bismuth(V) fluoride (I4/m, #87) by r2SCAN + SOC → VB spin splitting 0.00 meV, coefficient α of the SOC-induced valence-band spin splitting 0.00 eV Å, conduction band spin-splitting energy 0.00 meV, spin-splitting coefficient α_CB 0.00 eV Å
InCrSbF6 (P1, #1) by r2SCAN+U+rVV10 → Sb 5s orbital occupancy per atom 1.7, Sb 5s-band center vs. VBM (occupied states) -7.33 eV, Sb 5p orbital occupancy per atom 1.2, Sb 5p-band center vs. VBM (occupied states) -5.95 eV, F 2p orbital occupancy per atom 5.6, F 2p-band center vs. VBM (occupied states) -5.43 eV